Computed values

Formula, Symmetry, Functional, Result
Pt2BiSb, P-6m2, r2SCAN+rVV10, bulk modulus 134 GPa
MgGa₃OS₄Cl, P3̄m1, r2SCAN+rVV10, magnetic moment 0.00 μB/atom